| crystal | symmetry | case | theory | remark | NQCC of ¹¹⁵In [MHz] | asymmetry parameter η | Voronoi spin population of the atom [electrons] | site-projected net spin of s character (PAW sphere) [electrons] | Np↑ − Np↓ in the atom's PAW sphere [electrons] | integrated d spin density inside the atomic PAW sphere [electrons] |
|---|---|---|---|---|---|---|---|---|---|---|
| bixbyite In2O3 | Ia-3 | Sn on In's site next to Zn on In's site, charge +1, spin 1/2, on the In site with 6 O at a mean 2.19 Å and the In site with 6 O at a mean 2.19 Å, about C1 symmetry, nucleus: In with 6 O at 2.15 to 2.27 Å, 2.27 Å from the atom with the most spin | HSE06 | a lower, rearranged state exists | 171 | 0.36 | -0.005 | -0.002 | -0.004 | -0.001 |